Calculated properties

* the reaction CHNH* → CH* + NH* on Mo(110): RPBE//rev-vdW-DF2 (remark: not checked against measurements) surface reaction energy ΔE, each adsorbate in its own cell -1.11 eV
* amorphous Si<sub>3</sub>N<sub>4</sub>, surface groups: 4.3 NH<sub>2</sub>/nm² + 4.3 NH/nm², tricarbonyl(trimethylenemethane)ruthenium adsorbed on a full inhibitor layer of CF3COOH (bound by CF3COOH + NH2* → C2O2F3* + NH3; 3.4 per nm²), less one molecule per cell,, surface cell area 1.16 nm²: transition-state theory on ωB97M-V//r2SCAN+rVV10 (remark: not checked against measurements; one patch of a glass that a learned potential made; the slab has a lower form; with estimated vibrations) Arrhenius E<sub>a</sub> for molecular desorption at 250 °C 0.67 eV, lg(k<sub>des</sub>/s⁻¹), molecular desorption, T = 150 °C 9.5, lg(k<sub>des</sub>/s⁻¹), molecular desorption, T = 250 °C 11.1, lg(k<sub>des</sub>/s⁻¹), molecular desorption, T = 350 °C 12.1
* gas-phase dissociative electron attachment e⁻ + SbH(NHMe)2 → SbH(NHMe)⁻ + NHMe: r2SCAN-D4//ωB97X-D3(BJ) (remark: not checked against measurements) thermochemical reaction threshold ΔE(0 K) 1.19 eV
* gaseous GeMe3F, name: fluorotrimethylgermane: ωB97X-D3(BJ) distance from central Ge to ligand C 1.939 Å, Ge–F interatomic distance 1.763 Å, ∠C–Ge–C 113 degrees, carbon–germanium–fluorine angle 105 degrees
* GaInZnO<sub>4</sub> in R3m, no. 160, titanium in an interstitial position: r2SCAN with HSE06 band edges + a polaron self-interaction correction (remark: a lower state may be missing; an unsure finite-size correction; the guest may have taken a host atom's site) ZPL (h⁺ capture at q = +3) 2.07 eV, Franck–Condon shift for hole capture at charge +3 1.04 eV, mean phonon energy of the q → q + 1 hole-capture transition with q = +3 66 meV, S (Huang–Rhys, lower bound) for h⁺ capture at q = +3 15.8, crossing-point barrier for nonradiative multiphonon hole capture by the center in charge state +3 0.25 eV, photoluminescence linewidth at 300 K for recombination of a valence-band hole with the defect in charge state +3 0.67 eV
* the transition state of the gas-phase silylation MoO2F2 + SiHCl3 → MoO2(SiCl3)F + HF, singlet path: ωB97X-D3(BJ) imaginary frequency ν‡ (absolute value) 1061 1/cm, r(Mo–H) for the extra bond linking the two reactants 1.95 Å, Mayer bond index of the additional Mo–H bond joining the two reactants 0.20, net Hirshfeld charge on the first reactant moiety -0.09 e
* Si-terminated NiSi(001) surface, MnP structure type, atomically flat and clean, (Si) subsurface layer 0.93 Å below the top layer as cut, p(1×1) cell: PBEsol + Boltzmann transport (remark: the same calculation in r2SCAN missed its lab check on pure metals) 1 - p (0 for a specular surface) 0.235, (ρ<sub>film</sub> − ρ<sub>0</sub>)·t/2 for a thick film with two identical surfaces, averaged over current directions 4.08 μΩ cm nm, dρ/d(1/t) per surface in the thick-film limit, J ∥ [010] 6.35 μΩ cm nm, dρ/d(1/t) per surface in the thick-film limit, J ∥ [100] 1.81 μΩ cm nm, drift-momentum loss fraction 1 − p on electron scattering, as calculated before relaxation (specular = 0) 0.235, resistivity increase due to surface scattering times film thickness, per surface, for thick films with specularity set to zero 17.35 μΩ cm nm
* amorphous In-Ga-Zn-O (In:Ga:Zn = 3:1:1), O atom (bonded to 2 In and 1 Ga at 1.88 to 2.18 Å), pristine, quenched model 3: r2SCAN with semicore states (remark: such values missed their lab check; a learned potential made the glass) ¹⁷O quadrupolar coupling constant C_Q 3.83 MHz